Computed values

DFT (r2SCAN) predicts that tetragonal VMg2O4 [#139] has a maximum on-site magnetic moment of 0.72 μB, a saturation magnetic polarisation Js of 0.00 T and an energy by which FM order is favored over the best competing order of -82 meV per magnetic atom.
derived from AMSET without the carriers' screening of phonons (r2SCAN's bands fitted to HSE06's, with spin-orbit coupling), and from the phonons' Boltzmann equation (r2SCAN+rVV10) predicts that cubic cadmium selenide [#216] has an n-type zT_max at 900 K with κ_lat extrapolated from 300 K of 0.247.